{"formula": "B2NAs", "sg": "P3m1", "xc": "GGA-PBE", "a-axis lattice constant [Å]": 3.016, "unit cell dimension c [Å]": 5.034, "density [g cm⁻³]": 4.630, "mean NN distance [Å]": 1.733}
{"formula": "monoclinic ordered Hf0.5Zr0.5O2", "sg": "Pc", "case": "+1% biaxial strain in the (010) plane, other dimensions held", "xc": "r²SCAN", "static εr": 20, "measured": "Hf0.5Zr0.5O2 (alloy, mixed orthorhombic/tetragonal): static permittivity = 36 (298 K, 10 nm ALD film, oxygen-rich (10 s ozone dose), 1 kHz, zero bias, small-signal capacitance)"}
{"formula": "trigonal ordered InP0.5Sb0.5", "sg": "P3m1", "case": "-0.5% biaxial strain in the (11-20) plane", "xc": "MACE-MPA-0 (machine-learned potential)", "E_strain [meV/atom]": 0.396, "avg. in-plane stress (+ = tension) [GPa]": -0.406}
{"formula": "tetragonal ordered Ge0.5Si0.5S2", "sg": "I-4", "case": "+1.2% uniaxial strain along [110]", "xc": "GGA-PBE", "E_strain [meV/atom]": 0.263, "applied uniaxial stress (σ > 0 for tension) [GPa]": 0.291}